First-principles data

We ran PBEsol on r²SCAN+rVV10 geometries on a short-circuited metal-insulator-metal stack (metal: Al(111), insulator: wurtzite Al<sub>0.67</sub>Sc<sub>0.33</sub>N(0001)) (8 cation planes thick, ordered alloy with zigzag chains of the rarer cation, fcc Al strained to fit the film, abrupt single-domain model, polarized from bottom to top, with one N vacancy in the layer of cation plane 3 from the bottom, one per 55 Å², neutral cell) (remark: not checked against measurements; an electrode reconstructed) and found that its vacancy formation energy (relative to N2 at 0 K, uncorrected) is 4.31 eV.